Calculated properties

Within r2SCAN, Ba2TeF2 in P-3m1 is found to have a D_calc of 5.04 g cm⁻³, an energy above the convex hull of competing phases of 85 meV per atom and an atomisation energy per atom of 4.90 eV atom⁻¹. orthorhombic InMgSr3 in #63 was studied in r2SCAN+rVV10, where its D_calc equals 3.50 g cm⁻³, its energy above the convex hull of competing phases equals 45 meV per atom, its atomisation energy per atom equals 2.32 eV atom⁻¹ and its N(E_F) equals 0.66 per eV per atom. Within PBEsol, monoclinic TiCu2Te3 in #12 is found to have a D_calc of 6.90 g cm⁻³, an energy above the convex hull of competing phases of -32 meV per atom and a N(E_F) of 0.12 per eV per atom. Within r2SCAN, tetragonal NbNa2RbO4 in #121 is found to have a D_calc of 3.58 g cm⁻³, an energy above the convex hull of competing phases of 23 meV per atom and an atomisation energy per atom of 4.97 eV atom⁻¹. tetragonal AlFeCa2PO3 in #129 was studied in r2SCAN, where its D_calc equals 3.93 g cm⁻³, its energy above the convex hull of competing phases equals -17 meV per atom and its atomisation energy per atom equals 5.56 eV atom⁻¹. trigonal Nb2Tl4O7 in #164 was studied in r2SCAN, where its D_calc equals 6.96 g cm⁻³, its energy above the convex hull of competing phases equals 29 meV per atom and its atomisation energy per atom equals 5.08 eV atom⁻¹. Within r2SCAN, tetragonal Cu4SmP2 in #136 is found to have a D_calc of 7.71 g cm⁻³, an energy above the convex hull of competing phases of -7 meV per atom and a N(E_F) of 0.26 per eV per atom. spinel Sc2CdSe4 was studied in r2SCAN, where its D_calc equals 4.80 g cm⁻³, its energy above the convex hull of competing phases equals -4 meV per atom and its atomisation energy per atom equals 4.38 eV atom⁻¹. Within r2SCAN, tetragonal Sc2Sr3O6 in #139 is found to have a D_calc of 4.51 g cm⁻³, an energy above the convex hull of competing phases of 35 meV per atom and an atomisation energy per atom of 6.14 eV atom⁻¹. monoclinic Al3AuY3 in #12 was studied in r2SCAN, where its D_calc equals 5.51 g cm⁻³ and its atomisation energy per atom equals 4.44 eV atom⁻¹. Within r2SCAN+rVV10, monoclinic Ga2CuAgTe2Se2 in #5 is found to have a D_calc of 5.86 g cm⁻³, an energy above the convex hull of competing phases of 34 meV per atom and an atomisation energy per atom of 3.37 eV atom⁻¹. HoFe2Ge2 in I4/mmm was studied in r2SCAN, where its D_calc equals 8.51 g cm⁻³, its energy above the convex hull of competing phases equals -31 meV per atom and its N(E_F) equals 0.31 per eV per atom. Within PBEsol, orthorhombic PdBa2 in #62 is found to have a D_calc of 6.02 g cm⁻³, an energy above the convex hull of competing phases of 55 meV per atom and a N(E_F) of 0.81 per eV per atom. Tl2Hg3Te4 in C2/c was studied in r2SCAN+rVV10, where its D_calc equals 8.72 g cm⁻³, its energy above the convex hull of competing phases equals -18 meV per atom and its atomisation energy per atom equals 2.12 eV atom⁻¹. La2InN in Cmcm was studied in r2SCAN, where its D_calc equals 6.92 g cm⁻³, its energy above the convex hull of competing phases equals 45 meV per atom, its atomisation energy per atom equals 4.83 eV atom⁻¹ and its N(E_F) equals 0.56 per eV per atom. hexagonal Hf3SrN4 in #194 was studied in r2SCAN, where its D_calc equals 11.02 g cm⁻³, its energy above the convex hull of competing phases equals 14 meV per atom, its atomisation energy per atom equals 6.76 eV atom⁻¹ and its N(E_F) equals 0.20 per eV per atom. Within r2SCAN, hexagonal Al3CuEr3Ge2 in #189 is found to have a D_calc of 7.69 g cm⁻³, an energy above the convex hull of competing phases of -38 meV per atom and a N(E_F) of 0.36 per eV per atom. orthorhombic sodium aurate (NaAuO2) in #63 was studied in r2SCAN+rVV10, where its D_calc equals 7.38 g cm⁻³, its energy above the convex hull of competing phases equals 63 meV per atom and its atomisation energy per atom equals 3.52 eV atom⁻¹. orthorhombic Ni2TaTe2 in #62 was studied in r2SCAN+rVV10, where its D_calc equals 9.27 g cm⁻³, its energy above the convex hull of competing phases equals 4 meV per atom, its atomisation energy per atom equals 4.98 eV atom⁻¹ and its N(E_F) equals 0.47 per eV per atom. orthorhombic AuY2 in #62 was studied in rev-vdW-DF2, where its D_calc equals 8.03 g cm⁻³, its energy above the convex hull of competing phases equals -47 meV per atom and its N(E_F) equals 0.97 per eV per atom. Within rev-vdW-DF2, tetragonal Os2ThSi2 in #139 is found to have a D_calc of 12.77 g cm⁻³, an energy above the convex hull of competing phases of -116 meV per atom and a N(E_F) of 0.55 per eV per atom. orthorhombic V2MgO5 in #63 was studied in r2SCAN+U, where its D_calc equals 3.39 g cm⁻³ and its energy above the convex hull of competing phases equals 20 meV per atom. orthorhombic PtLa3Si2 in #62 was studied in PBEsol, where its D_calc equals 7.29 g cm⁻³, its energy above the convex hull of competing phases equals 33 meV per atom and its N(E_F) equals 0.81 per eV per atom. Within r2SCAN, monoclinic CoSc3Si3 in #12 is found to have a D_calc of 3.97 g cm⁻³, an energy above the convex hull of competing phases of -4 meV per atom, an atomisation energy per atom of 5.24 eV atom⁻¹ and a N(E_F) of 0.44 per eV per atom.